DFT results

Task: estimate the WC result for Sb substituting for Bi in CsBi2 (Fd-3m) (25% Sb) (remark: doubtful).
Answer: density of states within about 0.4 eV of the Fermi level 0.586 states/eV per atom

Task: estimate the DFT (PBEsol) result for FeMn (Pm3̄m, cubic).
Answer: density of states within about 0.4 eV of the Fermi level 1.292 states/eV per atom, spin polarisation near the Fermi level 51.92 % and largest spin moment on one atom 1.815 μB

Task: estimate the DFT (PBE) result for neutral antisite Y on the Zr sublattice in a sheet of YZrCl₂ (36-atom supercell) (remark: doubtful).
Answer: work function 4.86 eV

Q: What does DFT (PBE) give for the (11-20) surface of Hg5S3Te2 (R3m) (4.4 Å film)?
A: The electron affinity is 3.97 eV.